According to PBEsol, Hg2O [No. 14] has a V/N of 19.2 A^3/atom.